Simulation summary

Formula; Symmetry; Case; Method; Remark; Result
Au3AlO6; P-1; -; LDA; doubtful; harmonic mean of the directional hole effective masses 1.975 m0
ScTaO4; P21; -; LDA; doubtful; harmonic mean of the directional hole effective masses 3.361 m0
Nb2Mg2O7; C2/m; -; rMS-RPBEl; -; harmonic mean of the directional hole effective masses 1.566 m0
NbTaCs6Se8; P-43m; on the lattice of Cs6TaNbPo8; HLE17; -; harmonic mean of the directional hole effective masses 3.296 m0
KTaF6; R-3m; -; OFR2; doubtful; harmonic mean of the directional hole effective masses 5.599 m0
Pb3SnTe3S; Cm; -; r²SCAN; doubtful; harmonic mean of the directional hole effective masses 0.180 m0
HgNa2SiSSe3; Cm; -; GGA-PBEsol; doubtful; harmonic mean of the directional hole effective masses 0.883 m0
PbAgLiK2O4; Cm; -; r²SCAN; doubtful; harmonic mean of the directional hole effective masses 4.813 m0
pyrite-type platinum dinitride; -; -1.5% biaxial strain in the (111) plane; r²SCAN+rVV10; -; "harmonic mean of the directional hole effective masses 0.273 m0; elastic strain energy 7.495 meV atom⁻¹; average in-plane stress (σxx + σyy)/2 (tensile > 0) -8.569 GPa"
hafnium zirconate (HfZrO4); P-4m2; -1.2% biaxial strain in the (001) plane; GGA-PBEsol; doubtful; harmonic mean of the directional hole effective masses 1.182 m0
CdBaO2; P4/nmm; -; mTASK; doubtful; harmonic mean of the directional hole effective masses 1.096 m0
HfRb2ClBr5; I4mm; -; rev-vdW-DF2; doubtful; harmonic mean of the directional hole effective masses 1.041 m0
2H-barium nickel trioxide; -; +2% biaxial strain in the (11-20) plane, other dimensions held; r²SCAN; -; "harmonic mean of the directional hole effective masses 2.195 m0; elastic strain energy 7.367 meV atom⁻¹; average in-plane stress (σxx + σyy)/2 (tensile > 0) 4.686 GPa"
NbLu2LiO6; P21/c; +0.8% biaxial strain in the (010) plane; HSE; doubtful; harmonic mean of the directional hole effective masses 2.246 m0
Al4SiO8; C2/m; -2.4% biaxial strain in the (001) plane; GGA-PBEsol; -; "harmonic mean of the directional hole effective masses 4.216 m0; elastic strain energy 13.39 meV atom⁻¹; average in-plane stress (σxx + σyy)/2 (tensile > 0) -8.724 GPa"
C17H22B10; P-1; at 0.5 GPa; TASK; doubtful; harmonic mean of the directional hole effective masses 5.509 m0